DFT results

cubic yttrium sesquioxide in Ia-3, #206, O interstitial, charge -1, spin 1/2, about C1 symmetry, nucleus: Y with 7 O at 2.26 to 2.38 Å, 2.26 Å from the atom with the most spin, mean of 2 alike by DD-PBE0 on HSE06 geometries (remark: this charge is never the stable one; the isotropic part lacks core polarization) => isotropic ⁸⁹Y hyperfine coupling a 7.51 MHz, axial ⁸⁹Y hyperfine coupling b (A∥ = a + 2b) -0.62 MHz